Simulation summary

When CsCl-type LuRh is calculated with r²SCAN, the Fermi velocity (RMS average) is 7.30 10⁵ m/s, the plasma frequency along the a axis is 4.98 eV, the intraband plasma frequency for b-axis polarisation is 4.98 eV and the ω$_p$,c is 4.98 eV.
When YPtAl in Pnma, #62 is calculated with r²SCAN, the Fermi velocity (RMS average) is 4.42 10⁵ m/s, the plasma frequency along the a axis is 3.85 eV, the intraband plasma frequency for b-axis polarisation is 3.87 eV and the ω$_p$,c is 2.88 eV.
We ran r²SCAN on HfNi$_3$Cu$_2$ in R3m, #160 and found that its Fermi velocity (RMS average) is 3.47 10⁵ m/s.
When PrRu₂Si₂ in I4/mmm, tetragonal is calculated with r²SCAN, the Fermi velocity (RMS average) is 6.04 10⁵ m/s, the plasma frequency along the a axis is 3.92 eV, the intraband plasma frequency for b-axis polarisation is 3.92 eV and the ω$_p$,c is 5.94 eV.
When LaPtAl in Pnma, #62 is calculated with r²SCAN, the Fermi velocity (RMS average) is 3.61 10⁵ m/s, the plasma frequency along the a axis is 2.66 eV, the intraband plasma frequency for b-axis polarisation is 2.94 eV and the ω$_p$,c is 2.06 eV.
When TiFeCo in Imma, #74 is calculated with r²SCAN, the Fermi velocity (RMS average) is 2.70 10⁵ m/s, the plasma frequency along the a axis is 3.78 eV, the intraband plasma frequency for b-axis polarisation is 3.73 eV and the ω$_p$,c is 3.54 eV.
We ran r²SCAN on YRu$_2$Si$_2$ in I4/mmm, #139 and found that its Fermi velocity (RMS average) is 5.86 10⁵ m/s, its plasma frequency along the a axis is 4.24 eV, its intraband plasma frequency for b-axis polarisation is 4.24 eV and its ω$_p$,c is 5.54 eV.
We ran r²SCAN on full-Heusler Ru$_2$VGa and found that its Fermi velocity (RMS average) is 4.16 10⁵ m/s, its plasma frequency along the a axis is 2.13 eV, its intraband plasma frequency for b-axis polarisation is 2.13 eV and its ω$_p$,c is 2.13 eV.